Computed values

Task: estimate the r2SCAN+rVV10 result for K3Pd3As2 in R-3m.
Answer: electric field gradient V_zz at As -5.78 ×10²¹ V/m², As-site field-gradient asymmetry parameter 0.00, As NQCC (absolute value) 43.5 MHz and highest pure quadrupole resonance frequency of arsenic 21.7 MHz

Q: What does r2SCAN give for tetragonal VFeRh₂ intermetallic in I4/mmm, No. 139?
A: The electric field gradient V_zz at V is 1.30 ×10²¹ V/m², the V-site field-gradient asymmetry parameter is 0.00, the V NQCC (absolute value) is 1.63 MHz, the highest pure quadrupole resonance frequency of vanadium is 0.350 MHz, the electric field gradient V_zz at Fe is 1.55 ×10²¹ V/m² and the Fe-site field-gradient asymmetry parameter is 0.00.